First-principles data

| Formula | System | Method | Remark | Specific resistance added to the clean boundary's [fΩ m²] | Specific resistance [fΩ m²] | Mean electron reflection probability [%] | Landauer conductance per area [×10¹⁵ S/m²] |
|---|---|---|---|---|---|---|---|
| Ta in the core of the Σ13 (431)[-111] STGB in FCC Cu | solute in place of Cu, solute density per area 1.02 nm⁻² | LAK + Landauer transport | the same calculation in r2SCAN missed its lab check on pure metals' clean boundaries; may not be converged | 0.184 | 0.330 | 27.6 | 0.8363 |
| B at the Σ13(510)[001] symmetric tilt GB in bcc W | interstitial, 1.3 solute atoms/nm² | PBEsol + SOC + Landauer transport | the same calculation in r2SCAN missed its lab check on pure metals' clean boundaries; may not be converged | -0.059 | 0.883 | 41.8 | 0.4732 |
| Mg at the Σ3(112)[1-10] symmetric tilt GB in fcc Ir | solute in place of Ir, solute density per area 5.52 nm⁻² | r2SCAN + Landauer transport | this method missed its lab check on pure metals' clean boundaries; may not be converged | 0.503 | 1.08 | 68.3 | 0.6339 |